Simulation summary

Crystal	Symmetry	Case	Method	Remark	Result
tetragonal Cr4FeNb5	P4/mmm	(101)-oriented surface, 6.0 Å slab	optB88-vdW	-	density of states within about 0.2 eV of the Fermi level 1.134 states/eV per atom; spin polarisation near the Fermi level -4.47 %; largest spin moment on one atom 3.601 μB
monoclinic S2Se6Sn3Ta	P2/m	free-standing 2D crystal, 1-layer-thick film	DFT-LDA	-	density of states within about 0.2 eV of the Fermi level 0.158 states/eV per atom
Fe5Pt3PdNi	P4mm	-	DFT (PBEsol)	-	density of states within about 0.2 eV of the Fermi level 0.688 states/eV per atom; spin polarisation near the Fermi level -45.42 %; shear modulus (Hill average) 108.6 GPa; Young's modulus (Hill average) 280.1 GPa; elastic constant C11 423.4 GPa; elastic constant C12 85.88 GPa
PtV8	-	thin film exposing the (101) face, ~11 Å slab cut parallel to {310} of the cubic parent structure, with Ta occupying the outermost V sites	DFT (PBEsol)	-	density of states within about 0.2 eV of the Fermi level 0.999 states/eV per atom
TaRu3Ge2	P4/mmm	(110) surface, 8.5 Å film	DFT (PBEsol)	-	density of states within about 0.2 eV of the Fermi level 0.397 states/eV per atom
FeAl	Imma	(001) surface, 16.3 Å film	DFT (PBEsol)	doubtful: the cells may differ in a second way, such as a distortion that only some of them made, so their differences needn't come from the stated change	density of states within about 0.2 eV of the Fermi level 0.897 states/eV per atom
orthorhombic Co3Fe2Mn	Cmmm	(100)-oriented surface, 8.3 Å slab	HSE06 hybrid DFT	-	density of states within about 0.2 eV of the Fermi level 0.235 states/eV per atom; spin polarisation near the Fermi level -18.84 %; largest spin moment on one atom 4.321 μB
cubic CrV	Fd-3m	-	optB86b-vdW	-	density of states within about 0.2 eV of the Fermi level 0.940 states/eV per atom; mean Fermi velocity 4.575 10⁵ m/s
tetragonal AsW	I41md	(110)-oriented surface, 3.5 Å slab	r2SCAN meta-GGA	-	density of states within about 0.2 eV of the Fermi level 0.829 states/eV per atom
tetragonal Ag4CaZn2	I4/mmm	(101)-oriented surface, 12.5 Å slab	mTASK	-	density of states within about 0.2 eV of the Fermi level 0.256 states/eV per atom
La3PdGa3Ge2	P-62m	(10-10) surface, 6.3 Å film	DFT (PBEsol)	-	density of states within about 0.2 eV of the Fermi level 0.425 states/eV per atom
hexagonal IrLaSb	P-62m	(10-10)-oriented surface, 19.4 Å slab	MVS	-	density of states within about 0.2 eV of the Fermi level 0.401 states/eV per atom
NiCu2	P-3m1	-	DFT (PBEsol)	-	density of states within about 0.2 eV of the Fermi level 0.591 states/eV per atom; mean Fermi velocity 4.777 10⁵ m/s
orthorhombic La2RhSn4	Amm2	(110)-oriented surface, 4.8 Å slab	DFT (PBEsol)	-	density of states within about 0.2 eV of the Fermi level 0.605 states/eV per atom
Ba4PtP	-	(001) film, about 10 Å thick (on the ordered crystal's own axes)	r2SCAN meta-GGA	-	density of states within about 0.2 eV of the Fermi level 0.839 states/eV per atom
AlNiSc2	-	thin film exposing the (110) face, approx. thickness 9 Å, In instead of the outermost Al	vdW-DF3-opt1	-	density of states within about 0.2 eV of the Fermi level 0.803 states/eV per atom
tetragonal Hg5Mn2	P4/mbm	(100)-oriented surface, 9.7 Å slab	HSEsol	-	density of states within about 0.2 eV of the Fermi level 0.355 states/eV per atom; spin polarisation near the Fermi level -7.56 %; largest spin moment on one atom 4.480 μB
half-Heusler MgPdSb	-	(110)-oriented surface, 11.1 Å slab	rMGGAC	-	density of states within about 0.2 eV of the Fermi level 0.378 states/eV per atom
hexagonal AlAuTi	P63/mmc	(11-20)-oriented surface, 6.6 Å slab	DFT-LDA	-	density of states within about 0.2 eV of the Fermi level 1.023 states/eV per atom
hexagonal AuBaO2	P63/mmc	(11-20)-oriented surface, 10.5 Å slab	DFT (PBEsol)	doubtful: a missing or small moment may come from starting with too little spin, or none	density of states within about 0.2 eV of the Fermi level 1.553 states/eV per atom
ScAs (scandium arsenide)	-	thin film exposing the (001) face, thickness ≈ 14 Å	DFT-LDA	-	density of states within about 0.2 eV of the Fermi level 0.141 states/eV per atom
Sc4PdGa3	P4/mmm	(110) surface, 11.7 Å film	HSE06 hybrid DFT	-	density of states within about 0.2 eV of the Fermi level 0.459 states/eV per atom
Sr2Ga3	Cmcm	(001) surface, 4.3 Å film	HSE06 hybrid DFT	-	density of states within about 0.2 eV of the Fermi level 0.313 states/eV per atom
monoclinic Sn2SrZn2	P21/m	(010)-oriented surface, 9.0 Å slab	r2SCAN meta-GGA	-	density of states within about 0.2 eV of the Fermi level 0.293 states/eV per atom
tetragonal Rh3Ru	I4/mmm	(100)-oriented surface, 3.8 Å slab	DFT (PBEsol)	-	density of states within about 0.2 eV of the Fermi level 1.897 states/eV per atom
tetragonal AgCu2Mg3	P4/mmm	-	r2SCAN meta-GGA	-	density of states within about 0.2 eV of the Fermi level 0.308 states/eV per atom
La3Pt2NiSn3	-	(10-10) film, about 13 Å thick (on the ordered crystal's own axes), with Lu for the outermost La	DFT (PBEsol)	-	density of states within about 0.2 eV of the Fermi level 0.546 states/eV per atom
rhombohedral Hf6NO	R-3	-	DFT (PBEsol)	-	density of states within about 0.2 eV of the Fermi level 0.501 states/eV per atom; shear modulus (Hill average) 85.83 GPa; Young's modulus (Hill average) 218.2 GPa; elastic constant C11 266.8 GPa; elastic constant C12 106.8 GPa; elastic constant C13 105.8 GPa
hexagonal AsBaPd	P-6m2	(11-20)-oriented surface, 10.8 Å slab	HSE06 hybrid DFT	-	density of states within about 0.2 eV of the Fermi level 0.549 states/eV per atom
YRhAu2	I4/mmm	(100) surface, 6.0 Å film	mTASK	-	density of states within about 0.2 eV of the Fermi level 0.605 states/eV per atom
rhombohedral Al4Pt2Ti	R-3m	-	MVS	-	density of states within about 0.2 eV of the Fermi level 0.495 states/eV per atom; spin polarisation near the Fermi level 66.92 %; largest spin moment on one atom 0.735 μB
hexagonal Ge6HfNi6	P6/mmm	(10-11)-oriented surface, 11.4 Å slab	BEEF-vdW	-	density of states within about 0.2 eV of the Fermi level 0.726 states/eV per atom